{"formula": "hexagonal MoTe₂(0001) with a monoclinic Te₂O₅(101̄) overlayer", "xc": "r²SCAN+rVV10", "separation work [J m-2]": 0.310, "minimum atom–atom distance between film and substrate [Å]": 3.07, "interface dipole [eV]": 0.511}
{"formula": "orthorhombic Sr₂GeSe₄(010) covered by cubic Pb(110), coincidence cell 3", "xc": "r²SCAN+rVV10 with HSE06 band edges", "remark": "this method failed a lab check: a barrier's change between two metals on one substrate", "n-type Schottky barrier [eV]": 0.898, "p-type Schottky barrier [eV]": 1.73}
{"formula": "Ge3 Sc5", "sg": "P6₃/mcm, no. 193", "case": "(112̄2) facet", "xc": "r²SCAN", "γ_surf [J m-2]": 1.45}
{"formula": "monoclinic SrSiO₃(111̄) with a trigonal PtTe₂(0001) overlayer", "xc": "r²SCAN+rVV10", "minimum atom–atom distance between film and substrate [Å]": 2.54, "interface dipole [eV]": 0.155}
{"formula": "Zn0.6875Cd0.3125S0.375Se0.4375Te0.1875/Zn0.5Cd0.5Se on GaAs(001)", "xc": "HSE06 with spin–orbit coupling", "barrier height for electrons going from Zn₀.₆₈₇₅Cd₀.₃₁₂₅S₀.₃₇₅Se₀.₄₃₇₅Te₀.₁₈₇₅ to Zn₀.₅Cd₀.₅Se [eV]": -0.217, "barrier height for holes going from Zn₀.₆₈₇₅Cd₀.₃₁₂₅S₀.₃₇₅Se₀.₄₃₇₅Te₀.₁₈₇₅ to Zn₀.₅Cd₀.₅Se [eV]": 0.186, "theoretical band gap of Zn₀.₆₈₇₅Cd₀.₃₁₂₅S₀.₃₇₅Se₀.₄₃₇₅Te₀.₁₈₇₅ [eV]": 1.73, "theoretical band gap of Zn₀.₅Cd₀.₅Se [eV]": 1.70}
{"formula": "Ni(111)/corundum-structured Ga₂O₃(0001) stack", "xc": "r²SCAN+rVV10", "interfacial distance [Å]": 2.00}
{"formula": "Fm-3m MgO(100) on R-3m Sb2Te3(0001)", "xc": "r²SCAN+rVV10 with HSE06 band edges", "barrier height for holes going from MgO to Sb₂Te₃ [eV]": -1.64, "barrier height for electrons going from Sb₂Te₃ to MgO [eV]": 4.84}
{"formula": "rhombohedral TeO₃(101̄1) with a cubic TiN(100) overlayer", "xc": "r²SCAN+rVV10", "minimum atom–atom distance between film and substrate [Å]": 1.66, "interface dipole [eV]": -1.51}
{"formula": "hexagonal CaAgAs(101̄0)/rhombohedral Al₂O₃(0001) heterojunction", "xc": "r²SCAN+rVV10 with HSE06 band edges", "barrier height for holes going from CaAgAs to Al₂O₃ [eV]": 5.22}
{"formula": "Mo(110)/brookite-structured TiO₂(110) stack", "xc": "r²SCAN+rVV10 with HSE06 band edges", "n-type Schottky barrier [eV]": 0.373}
{"formula": "IrRu gate electrode on a-Al₂O₃", "xc": "r²SCAN with HSE06 band edges", "remark": "a learned potential made the glass; doubtful", "p-type Schottky barrier [eV]": 3.83}
{"formula": "P63mc CdSe(11-20) on F-43m BAs(110)", "xc": "r²SCAN+rVV10 with HSE06 band edges", "barrier height for holes going from CdSe to BAs [eV]": -1.10, "barrier height for electrons going from BAs to CdSe [eV]": -1.39}
{"formula": "hexagonal BN(0001) with a rhombohedral RbLaSe₂(0001) overlayer", "xc": "r²SCAN+rVV10", "separation work [J m-2]": 0.176, "minimum atom–atom distance between film and substrate [Å]": 3.35, "interface dipole [eV]": -0.0381}
{"formula": "P4/nmm SmSF(001) on Fd-3m Si(100)", "xc": "r²SCAN+rVV10", "separation work [J m-2]": 1.13, "minimum atom–atom distance between film and substrate [Å]": 2.34, "interface dipole [eV]": -0.385}
{"formula": "Ibam SiSe2(110) on Pm-3m LaAlO3(110)", "xc": "r²SCAN+rVV10", "separation work [J m-2]": 0.339, "minimum atom–atom distance between film and substrate [Å]": 3.02, "interface dipole [eV]": -0.502}
{"formula": "Cd4OS3", "sg": "I-42m", "xc": "r²SCAN", "formation enthalpy [eV per atom]": -0.87}